{"compound": "GaO₄Sb", "space_group": "P3₁21, No. 152", "method": "SevenNet-l3i5 (machine-learned potential)", "minimum optical phonon frequency ω_min at the Γ point (imaginary modes negative) [cm⁻¹]": 24.95}